{"compound": "C10H11ClN3O4P", "space_group": "P-1, #2", "method": "r²SCAN+rVV10", "2p orbital population per O atom (occupied states)": 4.6, "band center ε_2p − E_VBM of occupied O states [eV]": -3.87, "2p orbital population per N atom (occupied states)": 3.3, "band center ε_2p − E_VBM of occupied N states [eV]": -5.94, "3p orbital population per Cl atom (occupied states)": 5.1, "band center ε_3p − E_VBM of occupied Cl states [eV]": -3.41}
{"compound": "CsWH2F8", "space_group": "P-1, #2", "method": "r²SCAN+U", "5p orbital population per Cs atom (occupied states)": 6.0, "band center ε_5p − E_VBM of occupied Cs states [eV]": -7.18, "5d orbital population per W atom (occupied states)": 2.9, "band center ε_5d − E_VBM of occupied W states [eV]": -5.73, "1s orbital population per H atom (occupied states)": 0.2, "band center ε_1s − E_VBM of occupied H states [eV]": -8.68}
{"compound": "Pd5AuBi4 intermetallic", "space_group": "I4, #79", "method": "DFT (r2SCAN)", "4d orbital population per Pd atom (occupied states)": 9.4, "EF-referenced center of mass of the occupied Pd 4d partial DOS [eV]": -2.81, "5d orbital population per Au atom (occupied states)": 9.7, "EF-referenced center of mass of the occupied Au 5d partial DOS [eV]": -4.61, "6s orbital population per Bi atom (occupied states)": 1.8, "EF-referenced center of mass of the occupied Bi 6s partial DOS [eV]": -10.93}
{"compound": "C8H8Cl4N4Zn", "space_group": "Cmcm, #63", "method": "r²SCAN+rVV10", "3d orbital population per Zn atom (occupied states)": 10, "band center ε_3d − E_VBM of occupied Zn states [eV]": -4.87, "2p orbital population per C atom (occupied states)": 2.5, "band center ε_2p − E_VBM of occupied C states [eV]": -5.35, "2p orbital population per N atom (occupied states)": 3.5, "band center ε_2p − E_VBM of occupied N states [eV]": -6.58}
{"compound": "ScPd14In intermetallic", "space_group": "P4/mmm, #123", "method": "DFT (r2SCAN)", "3d orbital population per Sc atom (occupied states)": 1.6, "EF-referenced center of mass of the occupied Sc 3d partial DOS [eV]": -2.77, "4d orbital population per Pd atom (occupied states)": 9.3, "EF-referenced center of mass of the occupied Pd 4d partial DOS [eV]": -2.52, "5s orbital population per In atom (occupied states)": 1.1, "EF-referenced center of mass of the occupied In 5s partial DOS [eV]": -6.53}
{"compound": "La2TiPt3Ga4 intermetallic", "space_group": "P-4m2, #115", "method": "DFT (r2SCAN)", "5d orbital population per Pt atom (occupied states)": 8.9, "EF-referenced center of mass of the occupied Pt 5d partial DOS [eV]": -3.58, "4s orbital population per Ga atom (occupied states)": 1.2, "EF-referenced center of mass of the occupied Ga 4s partial DOS [eV]": -6.61, "4p orbital population per Ga atom (occupied states)": 2.2, "EF-referenced center of mass of the occupied Ga 4p partial DOS [eV]": -2.82}
{"compound": "Mg3ZnGa2", "space_group": "Ibam", "method": "DFT (r2SCAN)", "3d orbital population per Zn atom (occupied states)": 10, "EF-referenced center of mass of the occupied Zn 3d partial DOS [eV]": -7.64, "4s orbital population per Ga atom (occupied states)": 1.7, "EF-referenced center of mass of the occupied Ga 4s partial DOS [eV]": -6.33, "4p orbital population per Ga atom (occupied states)": 3.5, "EF-referenced center of mass of the occupied Ga 4p partial DOS [eV]": -2.40}
{"compound": "La2Pd6Cu intermetallic", "space_group": "C2/m, #12", "method": "DFT (r2SCAN)", "5d orbital population per La atom (occupied states)": 2.0, "EF-referenced center of mass of the occupied La 5d partial DOS [eV]": -2.79, "4f orbital population per La atom (occupied states)": 0.2, "EF-referenced center of mass of the occupied La 4f partial DOS [eV]": -2.31, "4d orbital population per Pd atom (occupied states)": 9.3, "EF-referenced center of mass of the occupied Pd 4d partial DOS [eV]": -2.77}
{"compound": "Sr2YMn2GaO7", "space_group": "Ima2, #46", "method": "r²SCAN+U", "4p orbital population per Ga atom (occupied states)": 0.8, "band center ε_4p − E_VBM of occupied Ga states [eV]": -5.53, "2p orbital population per O atom (occupied states)": 5.2, "band center ε_2p − E_VBM of occupied O states [eV]": -4.04}
{"compound": "Ba6As2P", "space_group": "P21/c", "method": "r²SCAN+rVV10", "5p orbital population per Ba atom (occupied states)": 6.0, "EF-referenced center of mass of the occupied Ba 5p partial DOS [eV]": -14.25, "4s orbital population per As atom (occupied states)": 1.8, "EF-referenced center of mass of the occupied As 4s partial DOS [eV]": -9.77, "4p orbital population per As atom (occupied states)": 5.0, "EF-referenced center of mass of the occupied As 4p partial DOS [eV]": -1.83}
{"compound": "LiSrNb2O6F", "space_group": "I-4m2", "method": "DFT (r2SCAN)", "4d orbital population per Nb atom (occupied states)": 2.5, "band center ε_4d − E_VBM of occupied Nb states [eV]": -3.83, "2p orbital population per O atom (occupied states)": 4.9, "band center ε_2p − E_VBM of occupied O states [eV]": -2.42, "2p orbital population per F atom (occupied states)": 5.7, "band center ε_2p − E_VBM of occupied F states [eV]": -4.09}
{"compound": "CoNi6Rh2 intermetallic", "space_group": "C2/m, #12", "method": "DFT (r2SCAN)", "3d orbital population per Co atom (occupied states)": 7.7, "EF-referenced center of mass of the occupied Co 3d partial DOS [eV]": -2.97, "3d orbital population per Ni atom (occupied states)": 8.8, "EF-referenced center of mass of the occupied Ni 3d partial DOS [eV]": -2.30, "4d orbital population per Rh atom (occupied states)": 8.3, "EF-referenced center of mass of the occupied Rh 4d partial DOS [eV]": -3.13}
{"compound": "cesium neodymium niobium oxide CsNdNb2O7", "space_group": "P4/mmm, #123", "method": "DFT (r2SCAN)", "5p orbital population per Cs atom (occupied states)": 6.0, "band center ε_5p − E_VBM of occupied Cs states [eV]": -6.68, "5d orbital population per Nd atom (occupied states)": 1.1, "band center ε_5d − E_VBM of occupied Nd states [eV]": -2.95, "4d orbital population per Nb atom (occupied states)": 2.5, "band center ε_4d − E_VBM of occupied Nb states [eV]": -4.00}
{"compound": "IrPt2Al3", "space_group": "P4/mmm", "method": "DFT (r2SCAN)", "5d orbital population per Ir atom (occupied states)": 8.2, "EF-referenced center of mass of the occupied Ir 5d partial DOS [eV]": -3.80, "5d orbital population per Pt atom (occupied states)": 9.1, "EF-referenced center of mass of the occupied Pt 5d partial DOS [eV]": -4.57, "3p orbital population per Al atom (occupied states)": 2.2, "EF-referenced center of mass of the occupied Al 3p partial DOS [eV]": -5.41}
{"compound": "MoCoPt6", "space_group": "C2/m", "method": "DFT (r2SCAN)", "4d orbital population per Mo atom (occupied states)": 5.1, "EF-referenced center of mass of the occupied Mo 4d partial DOS [eV]": -3.40, "3d orbital population per Co atom (occupied states)": 7.5, "EF-referenced center of mass of the occupied Co 3d partial DOS [eV]": -2.72, "5d orbital population per Pt atom (occupied states)": 8.9, "EF-referenced center of mass of the occupied Pt 5d partial DOS [eV]": -3.68}
{"compound": "AgCrO4", "space_group": "P21/c", "method": "DFT (r2SCAN)", "4d orbital population per Ag atom (occupied states)": 9.7, "band center ε_4d − E_VBM of occupied Ag states [eV]": -1.63, "3d orbital population per Cr atom (occupied states)": 3.9, "band center ε_3d − E_VBM of occupied Cr states [eV]": -4.45, "2p orbital population per O atom (occupied states)": 4.6, "band center ε_2p − E_VBM of occupied O states [eV]": -3.64}
{"compound": "La12Ga5Al", "space_group": "Immm", "method": "DFT (r2SCAN)", "5d orbital population per La atom (occupied states)": 2.1, "EF-referenced center of mass of the occupied La 5d partial DOS [eV]": -1.14, "4f orbital population per La atom (occupied states)": 0.1, "EF-referenced center of mass of the occupied La 4f partial DOS [eV]": -0.73, "4s orbital population per Ga atom (occupied states)": 1.2, "EF-referenced center of mass of the occupied Ga 4s partial DOS [eV]": -5.76}
{"compound": "Ru2GaSn", "space_group": "P4/mmm", "method": "DFT (r2SCAN)", "4d orbital population per Ru atom (occupied states)": 7.6, "EF-referenced center of mass of the occupied Ru 4d partial DOS [eV]": -2.06, "4s orbital population per Ga atom (occupied states)": 1.0, "EF-referenced center of mass of the occupied Ga 4s partial DOS [eV]": -7.30, "4p orbital population per Ga atom (occupied states)": 2.0, "EF-referenced center of mass of the occupied Ga 4p partial DOS [eV]": -3.93}
{"compound": "scandium aluminum germanide Sc11Al2Ge8", "space_group": "I4/mmm, #139", "method": "DFT (r2SCAN)", "3d orbital population per Sc atom (occupied states)": 1.9, "EF-referenced center of mass of the occupied Sc 3d partial DOS [eV]": -1.96, "3p orbital population per Al atom (occupied states)": 2.4, "EF-referenced center of mass of the occupied Al 3p partial DOS [eV]": -3.20, "4s orbital population per Ge atom (occupied states)": 1.4, "EF-referenced center of mass of the occupied Ge 4s partial DOS [eV]": -8.75}
{"compound": "terbium osmium boride TbOsB2", "space_group": "Pnma, #62", "method": "DFT (r2SCAN)", "5d orbital population per Tb atom (occupied states)": 2.2, "EF-referenced center of mass of the occupied Tb 5d partial DOS [eV]": -3.09, "5d orbital population per Os atom (occupied states)": 6.8, "EF-referenced center of mass of the occupied Os 5d partial DOS [eV]": -3.13, "2p orbital population per B atom (occupied states)": 2.5, "EF-referenced center of mass of the occupied B 2p partial DOS [eV]": -4.26}
{"compound": "cesium rubidium yttrium bromide Cs2RbYBr6", "space_group": "P21/c, #14", "method": "r²SCAN+rVV10", "5p orbital population per Cs atom (occupied states)": 6.0, "band center ε_5p − E_VBM of occupied Cs states [eV]": -6.28, "4p orbital population per Rb atom (occupied states)": 6.0, "band center ε_4p − E_VBM of occupied Rb states [eV]": -8.81, "4d orbital population per Y atom (occupied states)": 1.7, "4p orbital population per Br atom (occupied states)": 5.6}
{"compound": "ScMgSn intermetallic", "space_group": "Pnma, #62", "method": "DFT (r2SCAN)", "3d orbital population per Sc atom (occupied states)": 1.9, "EF-referenced center of mass of the occupied Sc 3d partial DOS [eV]": -1.54, "5s orbital population per Sn atom (occupied states)": 1.5, "EF-referenced center of mass of the occupied Sn 5s partial DOS [eV]": -8.06, "5p orbital population per Sn atom (occupied states)": 3.9, "EF-referenced center of mass of the occupied Sn 5p partial DOS [eV]": -2.73}
{"compound": "rubidium lead neptunium chloride RbPbNpCl6", "space_group": "P-31c, #163", "method": "r²SCAN+U", "4p orbital population per Rb atom (occupied states)": 6.0, "band center ε_4p − E_VBM of occupied Rb states [eV]": -10.43, "6s orbital population per Pb atom (occupied states)": 2.0, "band center ε_6s − E_VBM of occupied Pb states [eV]": -7.18, "6p orbital population per Pb atom (occupied states)": 1.2, "6d orbital population per Np atom (occupied states)": 1.6}
{"compound": "C6H15Cl2N", "space_group": "P-1, #2", "method": "r²SCAN+rVV10", "2p orbital population per C atom (occupied states)": 3.0, "band center ε_2p − E_VBM of occupied C states [eV]": -4.62, "1s orbital population per H atom (occupied states)": 0.7, "band center ε_1s − E_VBM of occupied H states [eV]": -4.94, "2p orbital population per N atom (occupied states)": 3.3, "band center ε_2p − E_VBM of occupied N states [eV]": -6.81}
{"compound": "Nb8Mo intermetallic", "space_group": "I4/mmm, #139", "method": "DFT (r2SCAN)", "4d orbital population per Nb atom (occupied states)": 4.2, "EF-referenced center of mass of the occupied Nb 4d partial DOS [eV]": -1.70, "4d orbital population per Mo atom (occupied states)": 5.3, "EF-referenced center of mass of the occupied Mo 4d partial DOS [eV]": -1.91}
{"compound": "ScZrZnAl intermetallic", "space_group": "P4mm, #99", "method": "DFT (r2SCAN)", "3p orbital population per Al atom (occupied states)": 2.5, "EF-referenced center of mass of the occupied Al 3p partial DOS [eV]": -2.71}
{"compound": "Rb2TlBi intermetallic", "space_group": "P21/m, #11", "method": "r²SCAN+rVV10", "4p orbital population per Rb atom (occupied states)": 6.0, "band center ε_4p − E_VBM of occupied Rb states [eV]": -12.23, "6s orbital population per Tl atom (occupied states)": 1.7, "band center ε_6s − E_VBM of occupied Tl states [eV]": -5.93, "6p orbital population per Tl atom (occupied states)": 1.8, "6s orbital population per Bi atom (occupied states)": 1.7}
{"compound": "RbTlPuSe3", "space_group": "P21/m", "method": "r²SCAN+rVV10", "4p orbital population per Rb atom (occupied states)": 6.0, "band center ε_4p − E_VBM of occupied Rb states [eV]": -10.78, "6s orbital population per Tl atom (occupied states)": 1.8, "band center ε_6s − E_VBM of occupied Tl states [eV]": -4.00, "6p orbital population per Tl atom (occupied states)": 1.0, "6d orbital population per Pu atom (occupied states)": 2.3}
{"compound": "Mn4GeS8", "space_group": "R-3m, #166", "method": "DFT (r2SCAN)", "3d orbital population per Mn atom (occupied states)": 5.3, "EF-referenced center of mass of the occupied Mn 3d partial DOS [eV]": -3.85, "4s orbital population per Ge atom (occupied states)": 1.7, "EF-referenced center of mass of the occupied Ge 4s partial DOS [eV]": -7.70, "4p orbital population per Ge atom (occupied states)": 1.9, "3p orbital population per S atom (occupied states)": 4.6}
{"compound": "scandium gold silicide Sc3AuSi3", "space_group": "C2/m, #12", "method": "DFT (r2SCAN)", "3d orbital population per Sc atom (occupied states)": 1.9, "EF-referenced center of mass of the occupied Sc 3d partial DOS [eV]": -2.06, "5d orbital population per Au atom (occupied states)": 9.5, "EF-referenced center of mass of the occupied Au 5d partial DOS [eV]": -6.24, "3p orbital population per Si atom (occupied states)": 3.2, "EF-referenced center of mass of the occupied Si 3p partial DOS [eV]": -3.55}
{"compound": "SrLa2Ir9 intermetallic", "space_group": "R-3m, #166", "method": "DFT (r2SCAN)", "5d orbital population per La atom (occupied states)": 2.3, "EF-referenced center of mass of the occupied La 5d partial DOS [eV]": -2.80, "4f orbital population per La atom (occupied states)": 0.2, "EF-referenced center of mass of the occupied La 4f partial DOS [eV]": -1.79, "5d orbital population per Ir atom (occupied states)": 7.9, "EF-referenced center of mass of the occupied Ir 5d partial DOS [eV]": -2.91}
{"compound": "K2Sb(SO4)F3", "space_group": "P212121", "method": "DFT (r2SCAN)", "3p orbital population per K atom (occupied states)": 6.0, "band center ε_3p − E_VBM of occupied K states [eV]": -11.00, "5s orbital population per Sb atom (occupied states)": 1.6, "band center ε_5s − E_VBM of occupied Sb states [eV]": -5.24, "5p orbital population per Sb atom (occupied states)": 1.3, "band center ε_5p − E_VBM of occupied Sb states [eV]": -3.75}